Calculated properties

* ZnMg2As2 (P3m1, No. 156): HSE06 computed direct band gap 1.46 eV
* ScCo (Pm-3m): r2SCAN maximum on-site magnetic moment 1.18 Bohr magnetons, μ_0M_s 0.00 T, absolute value of the spin polarization at EF 0.00 %